Cu2AlBS4 (100) surface in I-4, 10.1 Å slab
functional: DFT (LDA)
ionization potential: 5.8 eV

La2InGaO6 in C2/m
functional: DFT-PBEsol
remark: doubtful
hole mass (harmonic mean over directions): 1.655 m_e

La2Ni2GeSi (11-20) surface in P-6m2, 6.1 Å slab
functional: HISS
work function: 3.3 eV

YPt2Ge2 in P4/nmm
functional: DFT-r2SCAN
lattice constant a: 4.287 Å
lattice constant c: 10.04 Å
density: 11.24 g/cm³
mean distance to the nearest neighbour: 2.623 Å
shortest distance between two atoms: 2.420 Å

Ti3FeRh2 in P4/mmm, (110) surface, 6.2 Å film
functional: DFT-r2SCAN
calculated band gap: 0.0 eV

MoRhCo2 in P3m1
functional: r²SCAN+rVV10
remark: doubtful: it includes the strain energy of another functional's geometry
energy of formation: 0.1 eV per atom

Mg4ZrZn5 (110) surface in P4/mmm, 4.5 Å slab
functional: WC
work function: 3.7 eV

Cd4ZnSeTe4 in I-4m2
functional: DFT (LDA)
calculated widest gap near the Fermi level: 0.443 eV
calculated gap between filled and empty levels: 0.443 eV

ordered Sn0.5Ge0.0625Si0.4375 in P-4, V_Sn (q = 0) center (site 1 of 4), 32-atom host supercell
functional: rVV10
calculated gap between filled and empty levels: 0.000 eV

B4P3N in Imm2
functional: rev-vdW-DF2
calculated band gap: 0.2 eV

Fe2Hf3Si4 (010) surface in C2/m, 3.9 Å slab
functional: HSEsol
density of states within about 0.2 eV of the Fermi level: 0.208 states/eV per atom
spin polarisation near the Fermi level: 18.60 %
largest spin moment on one atom: 2.767 μB

Ir3Zn2 (10-11) surface in R-3m, 4.7 Å slab
functional: PET-OMAD-S (machine-learned potential)
surface energy: 2.2 J/m²

Cu2CrSe4, Al_Cu center in a sheet, 1/8 substitution
functional: PBEsol+DMFT
largest lasting moment of a d shell in the paramagnet: 1.129 μB
largest instantaneous moment of a d shell: 2.137 μB

Y8Ge3SbTe4 in R-3m, N_i (q = 0) center, 32-atom supercell, elemental reference states
functional: DFT (LDA)
remark: doubtful: it includes the strain energy of another functional's geometry
defect formation energy: -1.2 eV

Ti3Rh3Pt3CuPd2 in P-1
functional: DFT-r2SCAN
energy of formation: -0.8 eV per atom

K2SnSeTe in P-1, P_Se center, 1/6 substitution
functional: DFT-r2SCAN
lattice constant a: 4.420 Å
lattice constant b: 9.199 Å
lattice constant c: 9.823 Å
mean distance from the doped site to its nearest neighbour: 2.381 Å
change in volume per atom: -0.983 %

Y5Sc4In4 (101) surface in I4/m, 4.4 Å slab
functional: DFT-HSE06
remark: doubtful: it includes the strain energy of another functional's geometry
surface energy: 1.3 J/m²

CoPt in P4/nmm
functional: HLE17
net moment: 1.1 μB per atom
experimental value: CoPt (tetragonal, P4/mmm): saturation moment per atom = 1.18 μB (low temperature)

ScCr2Te4 (110) surface in C2/m, 11.3 Å slab
functional: HSE12s
calculated band gap: 0.0 eV

PtPdSi in P4/nmm, V_Pd (q = 0) center, 24-atom supercell, elemental reference states
functional: optB88-vdW
remark: doubtful: it includes the strain energy of another functional's geometry
defect formation energy: 1.2 eV

delta-Pd2Al3
functional: optPBE-vdW
energy of formation: -0.8 eV per atom

PtNiZn3 (001) surface in C2/c, 8.6 Å slab
functional: DFT (LDA)
remark: doubtful: it includes the strain energy of another functional's geometry
surface energy: 1.6 J/m²

TiRu2NiAl2 in P4mm, Cd substituting for Al (next to 5 Al, 4 Ni, 4 Ru and 1 Ti), 1 in 8
functional: DFT-r2SCAN
substitution energy: 2.2 eV

SrZrAs2O8 in C2/m, Ge_As center, 1/6 substitution
functional: DFT-HSE06
calculated widest gap near the Fermi level: 3.200 eV
calculated gap between filled and empty levels: 2.510 eV
net spin moment of the cell: 1 μB
largest spin moment on one atom: 0.789 μB

CdZnSnSe4 in I-4
functional: DFT-HSE06
lattice constant a: 5.856 Å
lattice constant c: 11.34 Å

PuSe (plutonium monoselenide) in Fm-3m, Ta_Pu center, 1/16 substitution
functional: DFT-PBEsol
density of states within about 0.4 eV of the Fermi level: 2.803 states/eV per atom
spin polarisation near the Fermi level: 89.36 %
net spin moment of the cell: 85.8 μB
largest spin moment on one atom: 5.071 μB

Ag9Cu (101) surface in P4/m, 13.5 Å slab
functional: DFT-HSE06
work function: 4.0 eV

ordered Sr0.5Ca0.5N2 in C2, Ba_Ca center, 25% Ba doping
functional: DFT-r2SCAN
density of states within about 0.4 eV of the Fermi level: 0.463 states/eV per atom

MgZn7Se2Te6 in Cm, In_Zn center (site 6 of 7), 1/14 substitution
functional: r²SCAN+SOC
remark: doubtful: it includes the strain energy of another functional's geometry
substitution energy: 1.2 eV

ZrRh5In4 in P4/mmm
functional: SOGGA
remark: doubtful: it includes the strain energy of another functional's geometry
energy of formation: -0.5 eV per atom

BaPtAuBi2 in P2_1/m
functional: DFT-HSE06
calculated band gap: 0.0 eV

ScSbSe3 in R3m, two-dimensional crystal, 1L
functional: DFT (LDA)
remark: doubtful
electron affinity: 5.2 eV